DFT results

bare Ru(0001) as against amorphous SiO2 with 4.1 × 10¹⁴ OH/cm², initial uptake of (diisopropylamino)silane after the inhibitor aniline (100 Pa; a layer with a one-molecule gap in each cell wherever it stays), partial pressure of the precursor: 10 Pa by transition-state theory on rev-vdW-DF2//r2SCAN+rVV10 (no better than guessing on published processes) (remark: this method missed its lab check on sticking probabilities; first steps on ideal surfaces, not a film's selectivity; one patch of a glass that a learned potential made; the reference surface relaxed to a lower form; the slab has a lower form; this approach missed its lab check on selectivity; uptake on Ru(0001) may be too high) => lg of the substrate-to-substrate uptake rate ratio, Ru(0001) divided by SiO2, T = 150 °C 0.1, lg of the substrate-to-substrate uptake rate ratio, Ru(0001) divided by SiO2, T = 250 °C 1.0, lg of the substrate-to-substrate uptake rate ratio, Ru(0001) divided by SiO2, T = 350 °C 1.9